First-principles data

We ran r2SCAN+rVV10 on C10H8F3NO (space group P-1) and found that its conduction-band effective mass is 3.60 m_e. We ran HSE06 hybrid DFT on LiMgCrO4 (space group Cmcm) and found that its calculated energy band gap is 2.5 eV.